Na2MgCl4 (space group No. 55) | evGW0 from r2SCAN | smallest direct gap from eigenvalue self-consistent GW0: 8.71 eV
Zn2AlO2N (space group No. 36) | evGW0 from r2SCAN | smallest direct gap from eigenvalue self-consistent GW0: 4.21 eV
C4N6 (space group No. 64) | evGW0 from r2SCAN | smallest direct gap from eigenvalue self-consistent GW0: 4.97 eV
Ca(N3)2 (space group No. 70) | evGW0 from r2SCAN | smallest direct gap from eigenvalue self-consistent GW0: 7.09 eV
SnBrCl (space group Pnma) | evGW0 from r2SCAN | smallest direct gap from eigenvalue self-consistent GW0: 4.30 eV
HfSnO4 (space group No. 65) | evGW0 from r2SCAN | smallest direct gap from eigenvalue self-consistent GW0: 4.97 eV
HgZn2S3 (space group No. 9) | evGW0 from r2SCAN | smallest direct gap from eigenvalue self-consistent GW0: 2.44 eV
pyrochlore Cd2Ta2O7 | evGW0 from r2SCAN | smallest direct gap from eigenvalue self-consistent GW0: 4.41 eV
ReTe2 (space group No. 2) | evGW0 from r2SCAN | smallest direct gap from eigenvalue self-consistent GW0: 1.43 eV
Bi3AsTe3 (space group No. 11) | evGW0 from r2SCAN | smallest direct gap from eigenvalue self-consistent GW0: 0.58 eV
AuAlS2 (space group I-42d) | evGW0 from r2SCAN | smallest direct gap from eigenvalue self-consistent GW0: 2.23 eV
α-Ge | evGW0 from r2SCAN | smallest direct gap from eigenvalue self-consistent GW0: 0.84 eV
wurtzite AlN (space group No. 186) | evGW0 from r2SCAN | smallest direct gap from eigenvalue self-consistent GW0: 6.60 eV [measured: band gap = 6.2 eV (2H, direct)]